Calculated properties

Calculations on W₂CSi (P6̄m2) with GGA-PBE yield a density of states within about 0.2 eV of the Fermi level of 0.324 states/eV per atom and a mean Fermi velocity of 4.865 10⁵ m/s.
With MACE-MPA-0 (machine-learned potential), we obtain for LaPbAlNbO₆ (F4̄3m) (remark: without LO-TO splitting) a top optical phonon of 733 cm⁻¹.